DFT results

| Crystal | System | Functional | Remark | Result |
|---|---|---|---|---|
| In2O3 (Ia-3) with S on 2.08% of the O sites (9.5×10²⁰ cm⁻³) | periodic array of neutral dopants, at the undoped r2SCAN lattice, no spin-orbit coupling | DFT (r2SCAN) | not checked against measurements | change in VBM energy due to doping, with the host atom cores as reference -0.019 eV; band-unfolding weight of the VBM state 91 %; S contribution to the valence band maximum 5.0 %; conduction-band shift ΔEc relative to the undoped crystal, aligned at the host cores 0.085 eV; conduction-band-edge spectral weight after doping 97 %; S-projected weight of the conduction-band edge 1.2 % |
| one Rh atom filling a single W vacancy 1.2 Å beneath the Si-terminated (112) facet of tetragonal-phase WSi₂ | - | BEEF-vdW on rescaled rev-vdW-DF2 geometries | the same calculation in rev-vdW-DF2 missed its lab check on pure metals | Rh-for-W substitution energy vs. solid rhodium and tungsten -0.65 eV; segregation energy relative to the equivalent site 5.1 Å below the surface (negative if this site is favored) -0.75 eV |